First-principles data

According to PBE0-D3(BJ)//ωB97X-D3(BJ), the gas-phase dissociative ionization e⁻ + ZnCl(OtBu) → ZnCl⁺ + OtBu + 2 e⁻ (remark: not checked against measurements) has a thermochemical threshold energy at 0 K of 12.41 eV.
At the PBE0-D3(BJ)//ωB97X-D3(BJ) level, Pt(CO)₂⁻ formation from gaseous Pt(CO)₂(OH₂) by electron-induced dipolar dissociation with loss of H₂O⁺ (remark: not checked against measurements) shows a thermochemical threshold energy at 0 K of 11.48 eV.
According to r2SCAN-D4//ωB97X-D3(BJ), the gas-phase EI fragmentation pathway OsOF₂ + e⁻ → OsF₂ + O⁺ + 2e⁻ (remark: not checked against measurements) has a thermochemical threshold energy at 0 K of 19.57 eV.
According to PBE0-D3(BJ)//ωB97X-D3(BJ), the gas-phase ion-pair formation e⁻ + TaClBr3 → TaClBr2⁺ + Br⁻ + e⁻ (remark: not checked against measurements) has a thermochemical threshold energy at 0 K of 7.88 eV.
At the ωB97M-V//ωB97X-D3(BJ) level, the gas-phase dissociative ionization e⁻ + MgBr(NH2) → MgBr + NH2⁺ + 2 e⁻ (remark: not checked against measurements) shows a thermochemical threshold energy at 0 K of 14.70 eV.
According to r2SCAN-D4//ωB97X-D3(BJ), the gas-phase dissociative ionization e⁻ + Sn(SMe)4 → Sn(SMe)3 + SMe⁺ + 2 e⁻ (remark: not checked against measurements) has a thermochemical threshold energy at 0 K of 11.67 eV.
At the r2SCAN-D4//ωB97X-D3(BJ) level, the gas-phase dissociative ionization e⁻ + Ni(OH)(Me-amd) → Ni(Me-amd)⁺ + OH + 2 e⁻ (Me-amd: N,N'-dimethylacetamidinato) (remark: not checked against measurements) shows a thermochemical threshold energy at 0 K of 10.18 eV.
At the CCSD(T)//ωB97X-D3(BJ) level, the gas-phase DEA reaction InCl₂(OSiH₃) + e⁻ → InCl(OSiH₃) + Cl⁻ (remark: not checked against measurements) shows a thermochemical threshold energy at 0 K of 0.17 eV.
At the r2SCAN-D4//ωB97X-D3(BJ) level, the SiH₃⁺ + NH₂ + 2e⁻ channel in electron ionization of gas-phase SiH₃(NH₂) (remark: not checked against measurements) shows a thermochemical threshold energy at 0 K of 12.39 eV.
At the PBE0-D3(BJ)//ωB97X-D3(BJ) level, the gas-phase EI fragmentation pathway PdBr₂ + e⁻ → PdBr + Br⁺ + 2e⁻ (remark: not checked against measurements) shows a thermochemical threshold energy at 0 K of 13.60 eV.
According to ωB97M-V//ωB97X-D3(BJ), the gas-phase ion-pair formation e⁻ + MoCpF2 → MoCpF⁺ + F⁻ + e⁻ (remark: not checked against measurements; a ground state's spin is unsure) has a thermochemical threshold energy at 0 K of 8.17 eV.
At the CCSD(T)//ωB97X-D3(BJ) level, dissociative electron capture by gaseous GeCl₂(NH₃) to form atomic chlorine and GeCl(NH₃)⁻ (a loose cluster of fragments) (remark: not checked against measurements) shows a thermochemical threshold energy at 0 K of 3.32 eV.
According to r2SCAN-D4//ωB97X-D3(BJ), the gas-phase dissociative ionization e⁻ + MoCpH(CO) → MoCp(CO)⁺ + H + 2 e⁻ (remark: not checked against measurements) has a thermochemical threshold energy at 0 K of 9.13 eV.
At the PBE0-D3(BJ)//ωB97X-D3(BJ) level, the gas-phase dissociative electron attachment e⁻ + TaF5(SMe2) → TaF4(SMe2) + F⁻ (remark: not checked against measurements) shows a thermochemical threshold energy at 0 K of 2.86 eV.
According to PBE0-D3(BJ)//ωB97X-D3(BJ), the gas-phase ion-pair formation e⁻ + AlMe2(OAc) → AlMe2⁺ + OAc⁻ + e⁻ (remark: not checked against measurements) has a thermochemical threshold energy at 0 K of 8.90 eV.
At the CCSD(T)//ωB97X-D3(BJ) level, the gas-phase dissociative ionization e⁻ + GeH2Br2 → GeH2Br⁺ + Br + 2 e⁻ (remark: not checked against measurements) shows a thermochemical threshold energy at 0 K of 11.28 eV.
According to r2SCAN-D4//ωB97X-D3(BJ), F⁻ formation from gas-phase BrF by electron attachment with loss of atomic Br (remark: not checked against measurements) has a thermochemical threshold energy at 0 K of -0.75 eV.
At the ωB97M-V//ωB97X-D3(BJ) level, the reaction CoCl₂(NH₂)(g) + e⁻ → CoCl(NH₂)⁺(g) + Cl(g) + 2e⁻ (remark: not checked against measurements; a ground state's spin is unsure) shows a thermochemical threshold energy at 0 K of 11.39 eV.
At the ωB97M-V//ωB97X-D3(BJ) level, the gas-phase ion-pair formation e⁻ + PhNHMe → C6H6N⁺ (SMILES [NH]c1ccccc1) + CH3⁻ + e⁻ (parent molecule: N-methylaniline) (remark: not checked against measurements) shows a thermochemical threshold energy at 0 K of 11.02 eV.
At the ωB97M-V//ωB97X-D3(BJ) level, the gas-phase ion-pair formation e⁻ + SeCl(OEt) → SeCl⁻ + OEt⁺ (rearranged) + e⁻ (remark: not checked against measurements) shows a thermochemical threshold energy at 0 K of 6.14 eV.
According to PBE0-D3(BJ)//ωB97X-D3(BJ), the polar dissociation of an isolated SrF₂ molecule to SrF⁺ and F⁻ by electron impact (remark: not checked against measurements) has a thermochemical threshold energy at 0 K of 7.92 eV.
At the r2SCAN-D4//ωB97X-D3(BJ) level, the gas-phase dissociative electron attachment e⁻ + TiCl2(NEt2) → TiCl2 + NEt2⁻ (remark: not checked against measurements) shows a thermochemical threshold energy at 0 K of 2.85 eV.
According to ωB97M-V//ωB97X-D3(BJ), the gas-phase ion-pair formation e⁻ + GeH3(NCO) → GeH2(NCO)⁺ + H⁻ + e⁻ (remark: not checked against measurements) has a thermochemical threshold energy at 0 K of 10.48 eV.
At the PBE0-D3(BJ)//ωB97X-D3(BJ) level, the gas-phase dissociative ionization e⁻ + Al(dmae) → Al⁺ + dmae + 2 e⁻ (dmae: 2-dimethylaminoethoxo) (remark: not checked against measurements) shows a thermochemical threshold energy at 0 K of 11.10 eV.